{"formula": "beta-N4Si3", "sg": "P6_3/m, #176", "case": "substitutional osmium impurity at the silicon site (OsSi), charge -1, spin 1/2, about Cs symmetry, nucleus: N with 3 Si at 1.72 to 1.75 Å, 4.55 Å from the atom with the most spin, mean of 2 alike", "xc": "r2SCAN on HSE06 geometries", "¹⁴N NQCC [MHz]": -2.26, "∫(ρ↑ − ρ↓) dV over the atom's Voronoi cell [electrons]": 0.010}